## 5-coordinated surface site of GaF3 (01-12), reaction Ga* + 3 F* + 2 NH3(g) → Ga vacancy + GaF(NH2)2(g) + 2 HF(g) at a top Ga atom (originally bonded to 5 F), 2.01 nm² cell
ωB97M-V//r2SCAN+rVV10 results
remark: r2SCAN+rVV10 missed its lab check on which materials etch
overall energy of reaction per atom etched: 5.20 eV

## sapphire (alumina), Ge_Al–V_O pair, net spin 0 μB at charge +1 and 1 μB at charge 0
DFT-HSE06 results
remark: such energies were too low in their lab check
vertical PL energy, conduction band electron captured by the defect at q = +1: 1.05 eV
optical ionization energy (vertical) for electron detrapping from charge 0: 3.71 eV
Eem for hole capture at q = 0 (vertical, if radiative): 4.40 eV
vertical excitation energy from the VBM to the defect level, initial charge state +1: 7.07 eV

## Mo(110) covered by half a monolayer of O in 3-fold hollow sites with (2×1) periodicity, band of the symmetric Mo-N stretch of NH bonded to two Mo and N (mixed with the skeletal bend at NH bonded to two Mo and N; one mode per cell) at the reacting site after the step N2H4 → NHNH2* + H* (N2H4 dissociates at a bond to H), 1.1 nm² cell
rev-vdW-DF2 results
remark: the product may have lower forms
mean bond length ⟨r⟩ of the stretching bonds: 2.145 angstrom

## La2O3(0001) (hexagonal, hydroxylated, 10.0 OH/nm²), surface O atom (bonded to H and 2 La; accepting an H bond from O, donating an H bond to Cl; level with the adsorbate-free surface's top heavy atom) beside reacted SiHCl3 (split into Cl2HSi (on O) and Cl (on La)), coverage 0.83 per nm²
r2SCAN ΔSCF on r2SCAN+rVV10 geometries results
remark: its lab check passed, but had no case like this; one of several forms of this termination; the surface is metastable, as it has a lower form; other products may be lower; a little less sure, as it converged slowly
O 1s binding energy (referenced to the vacuum level of the adsorbate-free surface, calibrated to one measured line): 534.55 eV

## α-quartz SiO2(10-10) with 7.6 vicinal silanols per nm², etch step (*O)3Si(OH) + H2O(g) → (*O)2Si(OH)2 + *OH (H2O breaking the Si-O back bond), 1.31 nm² cell
transition-state theory on rev-vdW-DF2//r2SCAN+rVV10 results
remark: r2SCAN+rVV10 missed its lab check on barriers
decadic logarithm of the barrier-crossing frequency per vacant site in s⁻¹ from the gas at 1 Torr and 25 °C: -21.1
decadic logarithm of the barrier-crossing frequency per vacant site in s⁻¹ from the gas at 1 Torr and 250 °C: -11.3
decadic logarithm of the barrier-crossing frequency per vacant site in s⁻¹ from the gas at 1 Torr and 600 °C: -6.0
log10 of the rate constant in s⁻¹ for reaction from the adsorbed state at 25 °C: -19.6
log10 of the rate constant in s⁻¹ for reaction from the adsorbed state at 250 °C: -5.9
log10 of the rate constant in s⁻¹ for reaction from the adsorbed state at 600 °C: 1.4

## gallium phosphide (GaP), As_i center, charge -1, no free-carrier scattering
HSE06 (partly with r2SCAN force constants) + T-matrix and Boltzmann transport results
remark: the same calculation in r2SCAN missed its lab check on dopants that give free carriers; the defect's scattering is probably a little low; rough, as it's largely extrapolated to long waves; from a small supercell, whose images affect the defect strongly
lattice part of the thermal conductivity at room temperature with 1 × 10²¹ defects per cm³: 8.82 W/m·K

## sinoite (disilicon dinitride oxide), Bi_Si center, net spin 0 μB at charge +1 and 1 μB at charge 0
r2SCAN + one-dimensional multiphonon theory with HSE06 coupling results
remark: such values missed their lab check badly, and real capture can be far faster
direct multiphonon hole capture cross-section at room temperature, charge state 0: 5.8e-16 cm²

## amorphous In-Ga-Zn-O (In:Ga:Zn = 10:1:1), O atom (bonded to 1 In and 2 Ga; 2.76 Å from the defect) at an O vacancy holding two H (charge +2; as one H on metal and a hydroxyl; the missing O was bonded to 2 Ga and 1 Zn; nearest metals Ga at 1.8 Å, Zn at 1.9 Å, Ga at 2.8 Å, Ga at 3.2 Å and In at 3.5 Å)
LAK on r2SCAN geometries results
remark: such values missed their lab check; a learned potential made the glass
C_Q(¹⁷O): 6.03 MHz

## amorphous In-Ga-Zn-O (In:Ga:Zn = 1:3:6), Zn atom (bonded to 4 O; 2.65 Å from the defect) at interstitial H (charge +1; as a hydroxyl; nearest metals Zn at 2.3 Å, Zn at 2.4 Å, Ga at 2.5 Å, Zn at 2.6 Å and Ga at 2.7 Å)
HSE06 on r2SCAN geometries results
remark: such values missed their lab check; a learned potential made the glass
C_Q (e²qQ/h) of ⁶⁷Zn: 28.6 MHz

## indium gallium zinc oxide (ZnInGaO4) in R3m, Ti_Ga center, ordered model, charge +1, no free-carrier scattering, 1e20 defects/cm³, 300 K, relaxation-time approximation
PBEsol (partly with r2SCAN force constants) + T-matrix and Boltzmann transport results
remark: the same calculation in r2SCAN missed its lab check on dopants that give free carriers; the defect's scattering is probably a little low; the real, disordered material conducts heat much less well
phonon MFP at 50% thermal conductivity accumulation: 160 nm

## amorphous In-Ga-O with In:Ga = 1:2, In atom (bonded to 5 O; to 6 O without the defect; 3.23 Å from the defect) at an O vacancy holding two H (charge 0; as two H on metals; the missing O was bonded to 2 Ga; nearest metals Ga at 1.7 Å, Ga at 1.9 Å, Ga at 2.6 Å, In at 3.4 Å and In at 3.5 Å)
DFT-r2SCAN results
remark: not checked against measurements; a learned potential made the glass; includes a lasting rearrangement of the glass; with the core hole its sign may differ
In 1s binding energy shift without final-state effects, relative to the In average in the defect-free film: -0.06 eV
initial-state ΔBE(In 1s) vs. the same atom without the defect: 0.17 eV

## bare monoclinic HfO2(-111), one impact of a neutral 50 eV Ar atom, incident at 75° from the normal, on a line that passes 1.67 Å from Hf 0.9 Å below the top and 1.94 Å from O 0.4 Å below the top, slab at 0 K, at the moment of the greatest force on the projectile
r2SCAN molecular dynamics results
remark: one trajectory, not a mean
net force on the projectile: 20.0 eV/Å
projectile–Hf nearest-neighbor distance: 1.95 angstrom
projectile depth below the topmost host atom (negative if above): -0.92 angstrom
kinetic energy of the projectile: 43.81 eV

## tungsten (W) in Im-3m, Ir randomly substituted for W, 12.0 per 100 lattice sites, atoms at rest, averaged over directions
PBEsol + Kubo-Greenwood results
residual electrical resistivity: 51.7 μΩ·cm
ρ_res/c (c = defect concentration): 4.3 μΩ cm per % of sites

## rutile titanium dioxide, Ru_Ti center, charge +3, spin 1/2, about Cs symmetry, nucleus: Ti with 6 O at 1.84 to 2.11 Å, 3.09 Å from the atom with the most spin, mean of 2 alike
DFT-HSE06 results
integrated spin magnetization in the atom's Voronoi volume: 0.011 electrons
s-orbital spin population in the atom's PAW sphere: 0.002 electrons
l = 1 component of the spin population in the atom's PAW sphere: 0.006 electrons
atomic d spin population ρd (PAW sphere): 0.005 electrons

## pristine β-Ga2O3(010), O atom (in OH; bonded to H, and to 2 Ga of the surface) of the adsorbed product of the step H2O → OH* + H* (H2O dissociates at a bond to H), coverage 0.73 per nm²
HSE06 ΔSCF on r2SCAN+rVV10 geometries results
remark: its lab check passed, but had no case like this; the surface is metastable, as it has a lower form; the product may have lower forms
O 1s binding energy (referenced to the vacuum level of the adsorbate-free surface, calibrated to one measured line): 538.29 eV
O 1s CLS relative to the substrate component: 2.00 eV

## Pt2Si in I4/mmm, in shear on (011) along [11-1], other stresses relaxed
RPBE results
remark: past the peak, where the crystal may have given way
shear stress (true) at 5.7% applied shear strain: 2.83 GPa

## SiCl2OCH3* → CH3O* + SiCl2* on the Si-terminated ZrSi2(021) surface (c < a < b)
harmonic transition-state theory on RPBE//rev-vdW-DF2 results
decadic logarithm of the forward rate coefficient in s⁻¹ at 200 °C: -1.1
decadic logarithm of the forward rate coefficient in s⁻¹ at 300 °C: 1.3
decadic logarithm of the forward rate coefficient in s⁻¹ at 400 °C: 3.0
log10 of the backward rate constant in site⁻¹ s⁻¹ at 300 °C and unit coverages: -1.4

## adsorbate-free Ru(0001), surface Ru atom (bonded to 9 Ru, and to Si of the adsorbate; level with the adsorbate-free surface's top heavy atom) beside the adsorbed product of the step SiCl4 → SiCl3* + Cl*, coverage 0.99 per nm²
r2SCAN ΔSCF on r2SCAN+rVV10 geometries results
remark: its lab check passed, but had no case like this; the product may have lower forms
binding energy of the Ru 3d5/2 photoemission line (zero at the Fermi level, calibrated using one measured line): 279.69 eV
Ru 3d5/2 CLS relative to the substrate component: -0.31 eV
initial-state component of the Ru 3d5/2 binding energy shift with respect to the substrate line: -0.39 eV
final-state component of the Ru 3d5/2 CLS (referenced to the substrate line): 0.08 eV

## C in Fd-3m, S on C's site next to interstitial C, charge +1, spin 1/2, about C1 symmetry, nucleus: C with 4 C at 1.47 to 1.60 Å, 2.16 Å from the atom with the most spin
PBEsol on HSE06 geometries results
isotropic ¹³C hyperfine coupling constant: 66.5 MHz
anisotropic ¹³C HFC A_aniso (A∥ = A_iso + 2A_aniso): 5.35 MHz
integrated spin magnetization in the atom's Voronoi volume: 0.043 electrons

## amorphous In-Ga-Zn-O (In:Ga:Zn = 1:3:2), O atom (bonded to 1 In and 2 Ga at 1.83 to 2.14 Å), defect-free, quenched sample 8
HSE06 on r2SCAN geometries results
remark: such values missed their lab check; a learned potential made the glass
C_Q(¹⁷O): 5.69 MHz

## vitreous La2Si2O7, reaction Si-O + H2S → Si-SH + H-O of one molecule with one Si-O bond, lowest found in a search over such bonds
PBE0-D3(BJ) on r2SCAN+rVV10 geometries results
remark: the same calculation in r2SCAN+rVV10 missed its lab check on reaction energies; a learned potential made the glass; the search is unsure in glasses with a metal; the attacked bond doesn't fully break
reaction energy relative to the gas-phase molecule and the pristine glass (negative = exothermic): 0.41 eV

## clean Si(111)-2×2 with adatoms, reaction SiCl4(g) → SiCl3* + Cl* (dissociative adsorption; SiCl3 goes to the Si rest atom and Cl to the Si adatom) at an adatom and the nearest rest atom (bare Si and bare Si), 1.54 nm² cell
r2SCAN+rVV10 results
change in zero-point energy upon adsorption, before any reaction: 0.01 eV
zero-point correction to the overall reaction energy from separated reactants to product: 0.04 eV

## amorphous In-Zn-O with In:Zn = 1:2, O atom (bonded to 2 In and 2 Zn at 1.94 to 2.23 Å), defect-free, quenched sample 4
DFT-r2SCAN results
remark: such values missed their lab check; a learned potential made the glass; the sign means little, as η is near 1
C_Q(¹⁷O): 1.92 MHz
EFG asymmetry parameter η: 0.93

## amorphous In-Zn oxide (In:Zn = 1:5), O atom (bonded to 2 In and 2 Zn; 3.66 Å from the defect) at an O vacancy (charge +2; the missing O was bonded to 4 Zn; nearest metals Zn at 1.9 Å, Zn at 2.0 Å, Zn at 2.1 Å, Zn at 2.9 Å and Zn at 3.3 Å)
DFT-r2SCAN results
remark: not checked against measurements; a learned potential made the glass; without the cell's charged background, about 0.2 eV higher per unit of positive charge; with the core hole its sign may differ
O 1s binding energy shift without final-state effects, relative to the O average in the defect-free film: -0.64 eV
initial-state ΔBE(O 1s) vs. the same atom without the defect: 0.09 eV

## CH2CCH2 adsorbed on Ir(111) precovered with 6.2 CH3C per nm², 1.61 nm² cell
r2SCAN+rVV10//rev-vdW-DF2 results
remark: the same calculation in rev-vdW-DF2 missed its lab check on clean surfaces; the clean surface's cell may differ in width
shift in adsorption energy vs. the clean surface (positive if weaker): 0.90 eV

## aqueous conversion of [Co(C2H3O2)(OH)(H2O)4]⁺ (octahedral, singlet, ligand bound by 1 carboxyl O) to [Co(C2H3O2)(OH)(H2O)3]⁺ (octahedral, quintet, ligand bound by 2 carboxyl O), balanced by liquid water; ligand, in any protonation state: acetate
PBE0-D3(BJ)/SMD//B3LYP-D4 with no outer waters results
remark: not checked against measurements
ΔG⦵ at 25 °C: -21.3 kJ/mol

## amorphous In-Ga-Zn oxide (In:Ga:Zn = 4:1:1), Ga atom (bonded to 4 O; 2.79 Å from the defect) at an O vacancy holding two H (charge +2; as one H on metal and a hydroxyl; the missing O was bonded to 3 In and 1 Zn; nearest metals In at 2.1 Å, In at 2.3 Å, Zn at 2.3 Å, In at 2.6 Å and Ga at 3.3 Å)
DFT-r2SCAN results
remark: such values missed their lab check; a learned potential made the glass
⁷¹Ga C_Q: -20.0 MHz
EFG asymmetry parameter η: 0.87

## ordered Hf0.5Zr0.5O2 in Pc, W_Hf–V_Zr pair, polar orthorhombic phase, Hf and Zr in alternate (001) planes, charge -1, spin 1/2, about C1 symmetry, nucleus: O with 1 Hf at 2.12 Å, 1 Zr at 2.13 Å and 1 O at 2.22 Å, with the most spin
DFT-HSE06 results
remark: this charge is never the stable one
¹⁷O A_iso: -46.3 MHz
axial component of the ¹⁷O hyperfine tensor, (A∥ − A_iso)/2: -124 MHz
¹⁷O CQ: -13.7 MHz
EFG asymmetry parameter η: 0.29
integrated spin magnetization in the atom's Voronoi volume: 0.819 electrons
s-orbital spin population in the atom's PAW sphere: 0.012 electrons

## C_2O≡Si• center near the SiO2/3C-SiC(001) interface, 0.7 Å into the 3C-SiC from interface 1
DFT-HSE06 results
remark: one site in one model; this method failed its lab check
transition level above valence band of 3C-SiC (+1/0): 1.45 eV
transition level below conduction band of 3C-SiC (+1/0): 0.77 eV
(+1/0) charge transition level above the a-SiO2 VBM: 3.58 eV
CTL (+1/0) depth below the a-SiO2 CBM: 3.89 eV

## acetylacetone (enol) adsorbed on bare tetragonal W2N(001), of the β-Mo2N type, coverage 0.68 per nm², intact
r2SCAN+rVV10 results
remark: the surface is metastable, as it has a lower form
adsorption-induced deformation energy of the surface: 0.64 eV
distortion energy of the adsorbate, E_dist,ads: 3.53 eV
interaction term of the adsorption energy, with adsorbate and surface in their deformed geometries: -8.08 eV
ΔEc,nl on adsorption (nonlocal dispersion term): -0.73 eV

## p(2×2) asymmetric-dimer reconstruction of clean Ge(100), C atom (bonded to H and 2 C; one of 2 alike) of intact adsorbed MgCp2, coverage 0.78 per nm²
PBEsol ΔSCF on r2SCAN+rVV10 geometries results
remark: not checked against measurements; partly dissociated, with a bond stretched by over 18%; less sure, as electrons probably drifted into a level that the hole pulls down
C 1s binding energy minus that of C bonded to H, 2 C and Mg in gaseous MgCp2: -1.19 eV

## NiCpN adsorbed on Al-terminated NiAl(100)
r2SCAN+rVV10//rev-vdW-DF2 results
remark: the same calculation in rev-vdW-DF2 missed its lab check
formation energy relative to Ni(s), CH4(g), NH3(g) and H2(g): 4.96 eV